amorphous form of InGaZnO$_{4}$, O atom (neighbours Zn at 1.89 Å (which has 4 O), Zn at 2.03 Å (4 O), Zn at 2.04 Å (3 O), In at 2.45 Å (6 O); 2.59 Å from the defect) at an O vacancy (charge 0; the missing O was bonded to 1 In and 3 Zn; nearest metals Zn at 1.6 Å, Zn at 1.8 Å, In at 1.9 Å, Zn at 2.5 Å and Ga at 3.3 Å) / r2SCAN with a full core hole (remark: such values missed their lab check; a learned potential made the glass) / shift in the O K-edge absorption threshold with respect to the same atom without the defect: -0.22 eV / O K-edge XAS spectral centroid relative to that of the same atom in the absence of the defect: -0.09 eV